First-principles data

Si2N2O in Cmc21, W migration by the interstitial mechanism, path: the lowest for long-range travel along one line, charge +2 / DFT-r2SCAN (remark: a change of spin could lower the barrier; the supercell may bias an open shell's anisotropy; not checked against measurements) / lowest eigenvalue of the saddle-point elastic dipole tensor relative to the orientation-averaged ground state (positive for lattice expansion): -2.4 eV / intermediate principal value of the saddle-point elastic dipole tensor relative to the orientation-averaged ground state (positive = expansive): 3.6 eV / largest principal value of the saddle-point elastic dipole tensor relative to the orientationally averaged ground-state dipole tensor (positive for lattice expansion): 7.9 eV
bixbyite Sc₂O₃, vacancy-assisted diffusion of substitutional fluorine on oxygen sites, path: the lowest for long-range travel, charge +1 / DFT-HSE06 (remark: a rival form or path lies close; not checked against measurements) / lowest eigenvalue of the saddle-point elastic dipole tensor relative to the orientation-averaged ground state (positive for lattice expansion): -2.0 eV / intermediate principal value of the saddle-point elastic dipole tensor relative to the orientation-averaged ground state (positive = expansive): 2.0 eV / largest principal value of the saddle-point elastic dipole tensor relative to the orientationally averaged ground-state dipole tensor (positive for lattice expansion): 8.4 eV
A-type La₂O₃, vacancy-assisted diffusion of substitutional calcium on lanthanum sites, path: the lowest for long-range travel within one plane, charge -4 / DFT-PBEsol (remark: the pair may not be bound; a rival form or path lies close; not checked against measurements) / lowest eigenvalue of the saddle-point elastic dipole tensor relative to the orientation-averaged ground state (positive for lattice expansion): 0.3 eV / intermediate principal value of the saddle-point elastic dipole tensor relative to the orientation-averaged ground state (positive = expansive): 5.7 eV / largest principal value of the saddle-point elastic dipole tensor relative to the orientationally averaged ground-state dipole tensor (positive for lattice expansion): 16.8 eV
wurtzite BeO in P63mc, Li migration by the interstitial mechanism, path: the lowest for long-range travel within one plane, charge +1 / DFT-r2SCAN (remark: not checked against measurements) / lowest eigenvalue of the saddle-point elastic dipole tensor relative to the orientation-averaged ground state (positive for lattice expansion): 0.3 eV / intermediate principal value of the saddle-point elastic dipole tensor relative to the orientation-averaged ground state (positive = expansive): 0.3 eV / largest principal value of the saddle-point elastic dipole tensor relative to the orientationally averaged ground-state dipole tensor (positive for lattice expansion): 15.2 eV
cubic Y2O3 in Ia-3, Mg migration by the vacancy mechanism, path: the lowest for long-range travel, on Y's site, paired with a vacancy of Y, charge -4 / DFT-r2SCAN (remark: the pair may not be bound; a rival form or path lies close; not checked against measurements) / lowest eigenvalue of the saddle-point elastic dipole tensor relative to the orientation-averaged ground state (positive for lattice expansion): -10.1 eV / intermediate principal value of the saddle-point elastic dipole tensor relative to the orientation-averaged ground state (positive = expansive): -6.3 eV / largest principal value of the saddle-point elastic dipole tensor relative to the orientationally averaged ground-state dipole tensor (positive for lattice expansion): 4.7 eV
rock-salt ZrN, vacancy-assisted diffusion of substitutional palladium on zirconium sites, path: the lowest for long-range travel / DFT-r2SCAN (remark: a rival form or path lies close; not checked against measurements) / lowest eigenvalue of the saddle-point elastic dipole tensor relative to the orientation-averaged ground state (positive for lattice expansion): -3.4 eV / intermediate principal value of the saddle-point elastic dipole tensor relative to the orientation-averaged ground state (positive = expansive): 5.4 eV / largest principal value of the saddle-point elastic dipole tensor relative to the orientationally averaged ground-state dipole tensor (positive for lattice expansion): 17.3 eV
monoclinic ZrO2 in P21/c, Fe migration by the interstitial mechanism, path: the lowest for long-range travel along one line, charge +3 / DFT-PBEsol (remark: a change of spin could lower the barrier; a rival form or path lies close; the supercell may bias an open shell's anisotropy; not checked against measurements) / lowest eigenvalue of the saddle-point elastic dipole tensor relative to the orientation-averaged ground state (positive for lattice expansion): 0.3 eV / intermediate principal value of the saddle-point elastic dipole tensor relative to the orientation-averaged ground state (positive = expansive): 8.0 eV / largest principal value of the saddle-point elastic dipole tensor relative to the orientationally averaged ground-state dipole tensor (positive for lattice expansion): 17.8 eV
B1 N1 in F4̄3m, cubic, vacancy-assisted diffusion of substitutional sulfur on nitrogen sites, path: the lowest for long-range travel, charge +2 / DFT-PBEsol (remark: the pair may not be bound; not checked against measurements) / lowest eigenvalue of the saddle-point elastic dipole tensor relative to the orientation-averaged ground state (positive for lattice expansion): -10.6 eV / intermediate principal value of the saddle-point elastic dipole tensor relative to the orientation-averaged ground state (positive = expansive): 0.3 eV / largest principal value of the saddle-point elastic dipole tensor relative to the orientationally averaged ground-state dipole tensor (positive for lattice expansion): 33.6 eV
wurtzite ZnO in P63mc, Pd migration by the interstitial mechanism, path: the lowest for long-range travel within one plane, charge +1 / DFT-HSE06 (remark: a rival form or path lies close; the supercell may bias an open shell's anisotropy; not checked against measurements) / lowest eigenvalue of the saddle-point elastic dipole tensor relative to the orientation-averaged ground state (positive for lattice expansion): -3.3 eV / intermediate principal value of the saddle-point elastic dipole tensor relative to the orientation-averaged ground state (positive = expansive): -1.3 eV / largest principal value of the saddle-point elastic dipole tensor relative to the orientationally averaged ground-state dipole tensor (positive for lattice expansion): 5.8 eV
B3 AlAs, vacancy-assisted diffusion of substitutional nitrogen on arsenic sites, path: the lowest for long-range travel, charge -1 / DFT-r2SCAN (remark: not checked against measurements) / lowest eigenvalue of the saddle-point elastic dipole tensor relative to the orientation-averaged ground state (positive for lattice expansion): -11.1 eV / intermediate principal value of the saddle-point elastic dipole tensor relative to the orientation-averaged ground state (positive = expansive): -0.9 eV / largest principal value of the saddle-point elastic dipole tensor relative to the orientationally averaged ground-state dipole tensor (positive for lattice expansion): 13.3 eV
zircon-type HfSiO₄, Sbᵢ diffusion, path: the lowest for long-range travel along one line, charge +3 / DFT-PBEsol (remark: a rival form or path lies close; not checked against measurements) / lowest eigenvalue of the saddle-point elastic dipole tensor relative to the orientation-averaged ground state (positive for lattice expansion): -7.6 eV / intermediate principal value of the saddle-point elastic dipole tensor relative to the orientation-averaged ground state (positive = expansive): -5.3 eV / largest principal value of the saddle-point elastic dipole tensor relative to the orientationally averaged ground-state dipole tensor (positive for lattice expansion): -1.2 eV
fcc Pt, vacancy-assisted diffusion of substitutional palladium on platinum sites, path: the lowest for long-range travel / DFT-PBEsol (remark: a rival form or path lies close; this method missed its lab check) / lowest eigenvalue of the saddle-point elastic dipole tensor relative to the orientation-averaged ground state (positive for lattice expansion): 0.1 eV / intermediate principal value of the saddle-point elastic dipole tensor relative to the orientation-averaged ground state (positive = expansive): 2.9 eV / largest principal value of the saddle-point elastic dipole tensor relative to the orientationally averaged ground-state dipole tensor (positive for lattice expansion): 11.6 eV